{"compound": "amorphous indium-zinc oxide (2:1 In:Zn)", "system": "O atom (bonded to 3 In and 1 Zn at 1.91 to 2.21 Å), pristine, quenched model 2", "method": "LAK on r²SCAN geometries", "remark": "such values missed their lab check; a learned potential made the glass", "nuclear quadrupole coupling constant C_Q of ¹⁷O [MHz]": 3.06}
{"compound": "InGaZnO4 in a low-density amorphous state at 5.24 g/cm³", "system": "O atom (bonded to 1 In, 1 Ga and 1 Zn; 3.20 Å from the defect) at interstitial H (charge -1; as a hydroxyl; nearest metals Zn at 2.4 Å, In at 2.6 Å, In at 3.0 Å, Ga at 3.2 Å and Ga at 3.2 Å)", "method": "LAK on r²SCAN geometries", "remark": "such values missed their lab check; a learned potential made the glass; metals trap two of the electrons, and in HSE06 such forms are almost never as stable as charge +1; includes a lasting rearrangement of the glass", "nuclear quadrupole coupling constant C_Q of ¹⁷O [MHz]": 4.53}
{"compound": "amorphous phase of In-Ga-Zn-O with 4:2:3 cation stoichiometry", "system": "O atom (bonded to 2 In, 1 Ga and 1 Zn; 2.75 Å from the defect) at interstitial H (charge +1; as a hydroxyl; nearest metals In at 2.6 Å, In at 2.6 Å, In at 2.7 Å, Ga at 2.8 Å and In at 3.0 Å)", "method": "r2SCAN", "remark": "such values missed their lab check; a learned potential made the glass; the sign means little, as η is near 1", "nuclear quadrupole coupling constant C_Q of ¹⁷O [MHz]": -2.46, "EFG asymmetry parameter η": 0.90}
{"compound": "amorphous In-Ga-Zn oxide (In:Ga:Zn = 3:1:1)", "system": "O atom (bonded to 2 In and 1 Ga at 1.89 to 2.24 Å), defect-free, quenched sample 1", "method": "HSE06 on r²SCAN geometries", "remark": "such values missed their lab check; a learned potential made the glass", "nuclear quadrupole coupling constant C_Q of ¹⁷O [MHz]": 4.15}
{"compound": "amorphous phase of In-Ga-Zn-O with 2:2:1 cation stoichiometry", "system": "O atom (bonded to 3 In and 1 Ga at 1.92 to 2.37 Å), pristine, quenched model 4", "method": "HSE06 on r²SCAN geometries", "remark": "such values missed their lab check; a learned potential made the glass", "nuclear quadrupole coupling constant C_Q of ¹⁷O [MHz]": 2.91}
{"compound": "amorphous phase of In-Ga-Zn-O with 5:1:3 cation stoichiometry", "system": "O atom (bonded to 4 In; 2.79 Å from the defect) at interstitial H (charge +1; as a hydroxyl; nearest metals In at 2.6 Å, Zn at 2.6 Å, In at 2.6 Å, In at 2.6 Å and In at 2.7 Å)", "method": "r2SCAN", "remark": "such values missed their lab check; a learned potential made the glass", "nuclear quadrupole coupling constant C_Q of ¹⁷O [MHz]": 1.77, "EFG asymmetry parameter η": 0.68}
{"compound": "Ga2O3 (amorphous)", "system": "O atom (bonded to 3 Ga at 1.85 to 1.88 Å), pristine, quenched model 3", "method": "r2SCAN", "remark": "such values missed their lab check; a learned potential made the glass", "nuclear quadrupole coupling constant C_Q of ¹⁷O [MHz]": 5.82, "EFG asymmetry parameter η": 0.38}
{"compound": "amorphous phase of In-Ga-Zn-O with 3:1:2 cation stoichiometry", "system": "O atom (bonded to 1 In and 2 Zn; 3.86 Å from the defect) at interstitial H (charge -1; as H on metal; nearest metals In at 1.8 Å, Ga at 2.2 Å, Zn at 2.3 Å, In at 3.1 Å and In at 3.3 Å)", "method": "LAK on r²SCAN geometries", "remark": "such values missed their lab check; a learned potential made the glass; usually not the lowest form at this charge", "nuclear quadrupole coupling constant C_Q of ¹⁷O [MHz]": 2.85}
{"compound": "amorphous phase of In-Ga-Zn-O with 1:2:1 cation stoichiometry", "system": "O atom (bonded to 2 In and 1 Zn; 3.05 Å from the defect) at an O vacancy (charge +2; the missing O was bonded to 1 Ga and 3 Zn; nearest metals Zn at 2.2 Å, Zn at 2.4 Å, Ga at 2.7 Å, Zn at 2.9 Å and In at 3.5 Å)", "method": "r2SCAN", "remark": "such values missed their lab check; a learned potential made the glass", "nuclear quadrupole coupling constant C_Q of ¹⁷O [MHz]": 5.66, "EFG asymmetry parameter η": 0.19}
{"compound": "amorphous In-Ga-Zn oxide (In:Ga:Zn = 3:2:1)", "system": "O atom (bonded to 2 Ga and 1 Zn at 1.79 to 1.95 Å), defect-free, quenched sample 1", "method": "r2SCAN", "remark": "such values missed their lab check; a learned potential made the glass", "nuclear quadrupole coupling constant C_Q of ¹⁷O [MHz]": 4.02, "EFG asymmetry parameter η": 0.84}
{"compound": "In2O3 (amorphous)", "system": "O atom (bonded to 4 In at 2.08 to 2.27 Å), pristine, quenched model 3", "method": "HSE06 on r²SCAN geometries", "remark": "such values missed their lab check; a learned potential made the glass", "nuclear quadrupole coupling constant C_Q of ¹⁷O [MHz]": -2.27}
{"compound": "amorphous gallium-zinc oxide (1:5 Ga:Zn)", "system": "O atom (bonded to 1 Ga and 2 Zn; 3.36 Å from the defect) at an O vacancy holding one H (charge -1; as H on metal; the missing O was bonded to 4 Zn; nearest metals Zn at 1.4 Å, Zn at 1.6 Å, Zn at 1.8 Å, Zn at 2.2 Å and Zn at 3.6 Å)", "method": "HSE06 on r²SCAN geometries", "remark": "such values missed their lab check; a learned potential made the glass; metals trap two of the electrons, and in HSE06 such forms are almost never as stable as charge +1", "nuclear quadrupole coupling constant C_Q of ¹⁷O [MHz]": 4.95}
{"compound": "amorphous phase of In-Ga-Zn-O with 1:3:6 cation stoichiometry", "system": "O atom (bonded to 1 Ga and 2 Zn at 1.81 to 1.89 Å), pristine, quenched model 4", "method": "r²SCAN with semicore states", "remark": "such values missed their lab check; a learned potential made the glass", "nuclear quadrupole coupling constant C_Q of ¹⁷O [MHz]": 4.99}
{"compound": "amorphous indium-zinc oxide (1:2 In:Zn)", "system": "O atom (bonded to 2 In and 2 Zn at 2.02 to 2.19 Å), pristine, quenched model 1", "method": "LAK on r²SCAN geometries", "remark": "such values missed their lab check; a learned potential made the glass", "nuclear quadrupole coupling constant C_Q of ¹⁷O [MHz]": 1.77}
{"compound": "amorphous indium-gallium oxide (1:1 In:Ga)", "system": "O atom (bonded to 1 In and 2 Ga; 2.75 Å from the defect) at an O vacancy holding one H (charge +1; as H on metal; the missing O was bonded to 3 In and 1 Ga; nearest metals Ga at 1.8 Å, In at 2.3 Å, In at 2.4 Å, Ga at 3.2 Å and In at 3.3 Å)", "method": "r2SCAN", "remark": "such values missed their lab check; a learned potential made the glass", "nuclear quadrupole coupling constant C_Q of ¹⁷O [MHz]": 5.49, "EFG asymmetry parameter η": 0.28}
{"compound": "amorphous indium-gallium oxide (2:1 In:Ga)", "system": "O atom (bonded to 2 In and 2 Ga; 3.76 Å from the defect) at interstitial H (charge -1; as H on metal; nearest metals In at 1.8 Å, In at 2.2 Å, Ga at 2.3 Å, In at 2.6 Å and Ga at 3.5 Å)", "method": "LAK on r²SCAN geometries", "remark": "such values missed their lab check; a learned potential made the glass; usually not the lowest form at this charge; the sign means little, as η is near 1", "nuclear quadrupole coupling constant C_Q of ¹⁷O [MHz]": 3.02}
{"compound": "amorphous In-Ga-Zn oxide (In:Ga:Zn = 1:1:4)", "system": "O atom (bonded to 2 In and 2 Zn; 3.58 Å from the defect) at interstitial H (charge -1; as a hydroxyl; nearest metals Ga at 2.4 Å, Zn at 2.5 Å, Zn at 2.6 Å, Ga at 2.8 Å and Ga at 3.0 Å)", "method": "r2SCAN", "remark": "such values missed their lab check; a learned potential made the glass; it may ionize in a larger cell; metals trap two of the electrons, and in HSE06 such forms are almost never as stable as charge +1", "nuclear quadrupole coupling constant C_Q of ¹⁷O [MHz]": -2.70, "EFG asymmetry parameter η": 0.64}
{"compound": "amorphous phase of In-Ga-Zn-O with 1:3:2 cation stoichiometry", "system": "O atom (bonded to 1 In, 1 Ga and 1 Zn at 1.85 to 2.08 Å) (the lower in coupling of 2 such), pristine, quenched model 4", "method": "r2SCAN", "remark": "such values missed their lab check; a learned potential made the glass", "nuclear quadrupole coupling constant C_Q of ¹⁷O [MHz]": 4.12, "EFG asymmetry parameter η": 0.22}
{"compound": "amorphous indium-zinc oxide (5:1 In:Zn)", "system": "O atom (bonded to 3 In and 1 Zn at 2.01 to 2.35 Å), pristine, quenched model 1", "method": "r²SCAN with semicore states", "remark": "such values missed their lab check; a learned potential made the glass", "nuclear quadrupole coupling constant C_Q of ¹⁷O [MHz]": -1.82}
{"compound": "amorphous In-Zn oxide (In:Zn = 1:1)", "system": "O atom (bonded to 1 In and 3 Zn at 1.94 to 2.28 Å), defect-free, quenched sample 4", "method": "LAK on r²SCAN geometries", "remark": "such values missed their lab check; a learned potential made the glass", "nuclear quadrupole coupling constant C_Q of ¹⁷O [MHz]": -1.51}
{"compound": "amorphous phase of In-Ga-Zn-O with 1:1:2 cation stoichiometry", "system": "O atom (bonded to 1 In, 1 Ga and 2 Zn; 2.98 Å from the defect) at interstitial H (charge -1; as H on metal; nearest metals Ga at 1.6 Å, Zn at 2.1 Å, Zn at 3.0 Å, In at 3.2 Å and Zn at 3.3 Å)", "method": "LAK on r²SCAN geometries", "remark": "such values missed their lab check; a learned potential made the glass; usually not the lowest form at this charge; includes a lasting rearrangement of the glass", "nuclear quadrupole coupling constant C_Q of ¹⁷O [MHz]": 2.27}
{"compound": "amorphous phase of In-Ga-Zn-O with 2:1:1 cation stoichiometry", "system": "O atom (bonded to 2 In and 1 Ga at 1.86 to 2.14 Å), pristine, quenched model 1", "method": "r²SCAN with semicore states", "remark": "such values missed their lab check; a learned potential made the glass", "nuclear quadrupole coupling constant C_Q of ¹⁷O [MHz]": 5.80}
{"compound": "amorphous indium-gallium oxide (3:1 In:Ga)", "system": "O atom (bonded to 4 In at 2.22 to 2.31 Å), pristine, quenched model 1", "method": "LAK on r²SCAN geometries", "remark": "such values missed their lab check; a learned potential made the glass", "nuclear quadrupole coupling constant C_Q of ¹⁷O [MHz]": 1.31}